Computed values

Q: What does B2GP-PLYP-D3(BJ)//ωB97X-D3(BJ) give for dissociative electron attachment to gas-phase GeH2(NH2)2 forming NH2⁻ and GeH2(NH2) (remark: not checked against measurements)?
A: The 0 K thermochemical threshold energy is 2.94 eV.

Task: estimate the ωB97M-V//ωB97X-D3(BJ) result for the gas-phase dissociative electron attachment e⁻ + SiH(OMe)3 → SiH(OMe)2 + OCH3⁻ (remark: not checked against measurements).
Answer: 0 K thermochemical threshold energy 3.75 eV